| crystal | symmetry | system | functional | remark | CBM effective mass [m_0] |
|---|---|---|---|---|---|
| trigonal lanthanum scandate | P3m1 | at a pressure of 8 GPa | DFT (PBEsol) | - | 1.03 |
| tetragonal lead hafnium tin oxide Pb₂HfSnO₆ | P4/mmm | - | DFT (PBE) | - | 0.32 |
| rhombohedral ordered AlAs₀.₇₅Sb₀.₂₅ | R3m | at a pressure of 2 GPa | DFT (PBEsol) | - | 0.32 |
| T1-phase sodium niobate | - | biaxially strained by -4.5% in the (001) plane | DFT (PBE) | - | 0.43 |
| wurtzite magnesium oxide | - | with the lattice vectors of ZnO | WC | - | 0.34 |
| trigonal MoWSe₃Te | P3m1 | biaxially strained by -3.6% in the (0001) plane | DFT-LDA | - | 0.53 |
| m-lithium zirconate | - | - | DFT (PBE) | - | 0.78 |
| orthorhombic barium scandium tantalum oxide Ba₂ScTaO₆ | Pmm2 | -3% uniaxial strain parallel to [100] | DFT (PBE) | doubtful | 0.90 |